Computed values

We ran DFT (r2SCAN) on YRhZn in Cmcm, No. 63 and found that its interband ε2 averaged over 800–2500 nm is 33.
We ran DFT (r2SCAN) on HfTi2NiIr2Al3 in Amm2 and found that its interband ε2 averaged over 800–2500 nm is 34.
When Mg2Pd9Sn in I4mm is calculated with DFT (r2SCAN), the interband ε2 averaged over 800–2500 nm is 51.
We ran DFT (r2SCAN) on La6RuAg5 in Cmmm and found that its interband ε2 averaged over 800–2500 nm is 27.
When HfNi2Al5 in I4/mmm, No. 139 is calculated with DFT (r2SCAN), the interband ε2 averaged over 800–2500 nm is 31.
When BaSrIn2 in Pmm2, No. 25 is calculated with DFT (r2SCAN), the interband ε2 averaged over 800–2500 nm is 25.
We ran DFT (r2SCAN) on Pt2InSi2 in C2/m and found that its interband ε2 averaged over 800–2500 nm is 18.
When Y2Co3P4 in P-4m2, No. 115 is calculated with DFT (r2SCAN), the interband ε2 averaged over 800–2500 nm is 27.
We ran DFT (r2SCAN) on CrPd2Ag in P4/mmm, No. 123 and found that its interband ε2 averaged over 800–2500 nm is 33.
We ran DFT (r2SCAN) on Ti5Ru6Ga in Immm and found that its interband ε2 averaged over 800–2500 nm is 16.
When Mg3Pd12Te in P4/mmm, No. 123 is calculated with DFT (r2SCAN), the interband ε2 averaged over 800–2500 nm is 47.
We ran r2SCAN+rVV10 on YbAuBi in P6_3mc, No. 186 and found that its interband ε2 averaged over 800–2500 nm is 20.
We ran DFT (r2SCAN) on VFe4Ga in Cmmm and found that its interband ε2 averaged over 800–2500 nm is 33.
When La2Au4ZnBi in P-3m1, No. 164 is calculated with DFT (r2SCAN), the interband ε2 averaged over 800–2500 nm is 38.
We ran DFT (r2SCAN) on MgTaRhIr in I-4m2, No. 119 and found that its interband ε2 averaged over 800–2500 nm is 22.
When Ti2Pd3Au2 in C2/m, No. 12 is calculated with DFT (r2SCAN), the interband ε2 averaged over 800–2500 nm is 34.